Formula & Symmetry & Case & Method & Remark & Result \\
\hline
monoclinic HfO$_{2}$ & - & W$_\text{Hf}$–Mg$_\text{Hf}$ center, lowest formation energy configuration for each q & hybrid DFT (HSE06) & not checked against measurements & relaxation volume ΔV$_{rel}$ of the -1 charge state, Fermi energy at the valence band edge -4.3 Å³; Ω$_{rel}$ for q = -1 with E$_{F}$ at the conduction-band minimum -4.3 Å³ \\
hexagonal GaN & - & N$_\text{i}$–Mn$_\text{Ga}$ center, charge -1, Cs symmetry, atom: the defect's N, with 1 N, 2 Ga and 1 Mn as neighbours & DFT (r2SCAN) & - & on-site force constant along the stiffest axis (all other atoms fixed) 41.3 eV/Å²; on-site IFC (intermediate axis, other atoms fixed) 15.0 eV/Å²; minimum principal value of the onsite force-constant tensor Φ$_{ii}$ (all other atoms clamped) 11.7 eV/Å² \\
gaseous Cr(CO)5(PH3)⁺ & - & cation of: pentacarbonyl(phosphine)chromium & ωB97M-V//ωB97X-D3(BJ) & - & spin degeneracy of the electronic ground state 2 \\
wurtzite AlN & P6$_{3}$mc, hexagonal & Li$_\text{Al}$–Li$_\text{Al}$ center, lowest formation energy configuration for each q & hybrid DFT (HSE06) & the pair may not be bound; not checked against measurements & (-3/-2) level relative to the valence band maximum 2.19 eV; pressure derivative of the (-2/-3) level position above the valence-band maximum 3 meV/GPa; pressure derivative of the (-2/-3) level depth below the conduction-band minimum 41 meV/GPa \\
hydroxylated wurtzite ZnO(0001), with 5.6 bridging OH per nm² & - & surface Zn atom (bonded to 3 O, and to O of the adsorbate; 1.3 Å below the adsorbate-free surface's top heavy atom) beside the adsorbed product of the step O-H* + Sn(OMe)4 → O-Sn(OMe)3* + MeOH, coverage 0.92 per nm² & r2SCAN ΔSCF on r2SCAN+rVV10 geometries & its lab check passed, but had no case like this; the slab has an unscreened polarization field; the slab's own field lowers the top's lines by roughly 0.2 eV against the substrate's; the product may have lower forms & Zn 2p3/2 binding energy shift relative to the substrate peak 0.31 eV; Zn 2p3/2 initial-state shift vs. the substrate line 0.13 eV \\
AlF–I bond-breaking step AlFI* → AlF* + I* on Al-terminated D023-ZrAl$_{3}$(110) & - & - & rev-vdW-DF2 & this method missed its lab check & forward activation barrier from the adsorbed reactant 0.14 eV \\
ScF$_{3}$ bulk & Pm-3m & etch reaction ScF3(s) + 3 CH3COOH(g) → Sc(CH3COO)3(g) + 3 HF(g) & HSE06-D3(BJ)//r2SCAN+rVV10 & only r2SCAN+rVV10 has a lab check's verdict & overall energy of reaction per atom etched 3.12 eV \\
bare Cu(100) & - & band of the Mo-Cl stretch of Cl bonded to Mo (one mode per cell) at the reacting site after the step MoO2Cl2 → MoO2Cl* + Cl*, 1.0 nm² cell & rev-vdW-DF2 & such values missed their lab check in r2SCAN+rVV10; the product may have lower forms & harmonic wavenumber 404 cm⁻¹ \\
reaction IrCp(CO)2* → IrCp(CO)* + CO* on Ir(111) precovered with 1.2 (Cp) per nm² & - & in-plane cell area 1.61 nm² & RPBE//rev-vdW-DF2 & - & E$_{TS}$ relative to the gas-phase reactant -0.64 eV \\
amorphous indium-zinc oxide (1:2 In:Zn) & - & O atom (bonded to 1 In and 3 Zn; 3.92 Å from the defect) at interstitial H (charge -1; as a hydroxyl; nearest metals Zn at 2.5 Å, Zn at 2.5 Å, In at 2.7 Å, In at 2.9 Å and Zn at 3.0 Å) & HSE06 on r2SCAN geometries & such values missed their lab check; a learned potential made the glass; it may ionize in a larger cell; metals trap two of the electrons, and in HSE06 such forms are almost never as stable as charge +1; includes a lasting rearrangement of the glass; the sign means little, as η is near 1 & ¹⁷O NMR quadrupolar coupling parameter C_Q -2.85 MHz \\
diamond-cubic Ge & Fd-3m & As on Ge's site next to As on Ge's site, in its lowest form at each charge & DFT (r2SCAN) & the pair may not be bound & isotropic elastic dipole in charge state +2 with the Fermi level at the VBM (positive for lattice expansion) 3.3 eV \\
clean Ag(111) & - & ordered monolayer of C6H6O (R-OH → RO* + ½ H2, R = phenyl), Γ = 3.47 molecules nm⁻², 1/cell & rev-vdW-DF2 & this kind of calculation missed its lab check & SAM thickness (uncoated surface's top atom to molecules' top atom, H atoms excluded) 4.3 Å \\
Mo(CH$_{2}$CHCHCH$_{2}$)$_{3}$ adsorbed on the Mo(110) surface precovered with 11.4 × 10^14 O atoms/cm² & - & in-plane cell area 1.75 nm² & rev-vdW-DF2 & this method missed its lab check on clean surfaces; the layer has a lower arrangement that the search missed & adsorption energy, with more negative values meaning stronger binding -2.02 eV \\
amorphous-phase InGaZnO$_{4}$ & - & one Kr atom, energetically preferred site in one glass model, centered 2.12 Å from the nearest atom of the unperturbed network, closest approach Kr–Zn at 2.74 Å, guest at rest & r2SCAN+rVV10 & a learned potential made the glass; bonds of the glass change & krypton partial charge from Bader analysis 0.01 e; maximum displacement d$_{max}$ of any glass atom 1.03 Å; glass-network distortion energy ΔE$_{dist}$ 0.45 eV; locked-in strain energy following removal of the guest species 0.11 eV \\
bare monoclinic ZrO2(-111) & - & surface Zr atom (bonded to 6 O, and to O of the adsorbate; 1.1 Å below the adsorbate-free surface's top heavy atom) beside reacted SOCl2 (split into ClOS (on O and Zr) and Cl (on Zr)), coverage 0.75 per nm² & r2SCAN ΔSCF on r2SCAN+rVV10 geometries & its lab check passed, but had no case like this; its calibration, in a metal, may not carry over; other products may be lower; less sure for a transition metal in a compound & binding energy E$_{b}$ of the zirconium 3d5/2 level with respect to the vacuum level of the surface without adsorbates (calibrated to one measured line) 186.93 eV \\
reaction Al(N(CH$_{3}$)$_{2}$)3* → Al(N(CH$_{3}$)$_{2}$)2* + N(CH$_{3}$)$_{2}$* on Al/Sc-terminated Al$_{3}$Sc(111) precovered with 5.4 I per nm² & - & in-plane cell area 2.03 nm² & harmonic transition-state theory on RPBE//rev-vdW-DF2 & any barrier to entering the layer is left out; may be too fast, as any rise to the separated fragments isn't counted & log10 of the reactive sticking probability at 300 °C, assuming no blocking by the layer -22.7 \\